Calculated properties

monoclinic TaSbO5 [Pm] was studied in DFT (LDA), where its static k value equals 22.

orthorhombic NaVTiO4 [Pnma] was studied in PBE+U, where its a equals 9.430 Å, its unit cell dimension b equals 3.028 Å and its c-axis length equals 11.35 Å.